Sc3As2 in R-3m by HSE06 → density of states within about 0.2 eV of the Fermi level 0.601 states/eV per atom
WMoN in Imma by r2SCAN → density of states within about 0.2 eV of the Fermi level 0.487 states/eV per atom, Drude plasma energy (mean over directions) 4.966 eV, resistivity times mean free path, ρλ (mean over directions) 10.21 10⁻¹⁶ Ω m²
hexagonal Mg3Ru in #194 by LDA → density of states within about 0.2 eV of the Fermi level 0.570 states/eV per atom
tetragonal PtCoNi2Si2 in #99 by rev-vdW-DF2+SOC → density of states within about 0.2 eV of the Fermi level 0.581 states/eV per atom